DFT results

polar o-phase (Pca21) Hf$_{0.5}$Zr$_{0.5}$O$_{2}$ (101) film with 8 layers of metal ions and vacuum on both sides, polar axis c, Hf and Zr in alternate planes, with 2 H2O taken up on each face per 37 Å² cell by r2SCAN+rVV10 (remark: not checked against measurements; it may have no barrier to the lower form; only metastable) => mean bond distance of H$_{2}$O with 1 neighboring cation at the surface with negative polarization charge 2.27 Å, average Bader charge of H$_{2}$O coordinated to 1 cation on the negatively polarized surface 0.02 e